Computed values

* Zr3PtPd2Zn3 in P-62m, (10-10) surface, 6.2 Å film: LDA density of electronic states g(E) within roughly 0.2 eV on either side of the Fermi level 1.159 states/eV per atom
* hexagonal Sc₃Pd₂Zn₃ in P6̄2m, no. 189, (101̄0) face, 17.9 Å thick: HISS+SOC density of electronic states g(E) within roughly 0.2 eV on either side of the Fermi level 0.547 states/eV per atom
* tetragonal PtCu₂Al in I4̄m2, no. 119, (100) face, 5.6 Å thick: HISS (remark: doubtful) density of electronic states g(E) within roughly 0.2 eV on either side of the Fermi level 0.238 states/eV per atom
* tetragonal CaZn₄Al₂ in I4/mmm, no. 139, (101) face, 12.3 Å thick: PBEsol (remark: doubtful) density of electronic states g(E) within roughly 0.2 eV on either side of the Fermi level 0.453 states/eV per atom